First-principles data

- amorphous Ga-Zn mixed oxide with a molar Ga-to-Zn ratio of 2:1, Ga atom (bonded to 4 O; 2.13 Å from the defect) at an O vacancy holding one H (charge +1; as H on metal; the missing O was bonded to 2 Ga and 1 Zn; nearest metals Ga at 1.6 Å, Zn at 1.9 Å, Ga at 2.1 Å, Zn at 3.4 Å and Zn at 3.7 Å): HSE06 on r2SCAN geometries (remark: such values missed their lab check; a learned potential made the glass) quadrupole coupling C_Q of ⁷¹Ga 21.2 MHz
- amorphous Ga-Zn mixed oxide with a molar Ga-to-Zn ratio of 5:1, Ga atom (with a share of the trapped electrons; neighbours O at 1.84, 1.87 and 1.98 Å; nearest metal Ga at 2.43 Å; 1.54 Å from the defect) at an O vacancy holding one H (charge -1; as H on metal; the missing O was bonded to 3 Ga; nearest metals Ga at 1.5 Å, Ga at 1.5 Å, Ga at 1.8 Å, Ga at 3.3 Å and Ga at 3.5 Å): LAK on r2SCAN geometries (remark: such values missed their lab check; a learned potential made the glass; metals trap two of the electrons) quadrupole coupling C_Q of ⁷¹Ga 21.2 MHz, field-gradient asymmetry η 0.79